DFT results

When a CuInP2S6-type monolayer of CuInP2Se6 (at +1% biaxial strain, uniform polarization reversal at fixed lattice, at the transition state) is calculated with r2SCAN+rVV10 (remark: not checked against measurements), the shortest copper–selenium distance for 6-coordinate copper is 2.49 Å, the d_max(Cu–Se) for 6-coordinated Cu is 3.06 Å, the shortest indium–selenium distance for 6-coordinate indium is 2.76 Å and the d_max(In–Se) for 6-coordinated In is 2.83 Å.